Computed values

Compound	Space group	System	Method	Remark	Result
rearranged amorphous Si3N4 with NH2 and NH, then modified by adding 0.9 HCl per nm²	-	recoil ejection of Cl from the surface, Cl coordinated to 1 Si of the surface and sitting 0.42 Å below the top atom, one run after a 6.127 eV kick straight out along the normal, lateral cell area 1.16 nm², 0 K	r²SCAN molecular dynamics	the fragment may still share charge with the slab where its flight was stopped; a learned potential made the glass	F_restoring on Cl at t = 10.3 fs 2.55 eV/Å; F_restoring on Cl at t = 19.3 fs 2.25 eV/Å; F_restoring on Cl at t = 31.3 fs 1.67 eV/Å; F_restoring on Cl at t = 44.8 fs 1.15 eV/Å; F_restoring on Cl at t = 59.8 fs 0.63 eV/Å
3C-SiC	F-43m	substitutional Be impurity at the Si site, 3C polytype, charge -1, spin 1/2, about C3v symmetry, nucleus: Si with 4 C at 1.86 to 1.90 Å, 1.86 Å from the atom with the most spin, mean of 3 alike	DD-PBE0 on HSE06 geometries	the isotropic part lacks core polarization	A_iso(²⁹Si) 23.7 MHz; anisotropic ²⁹Si hyperfine constant b (A∥ = a + 2b) 0.60 MHz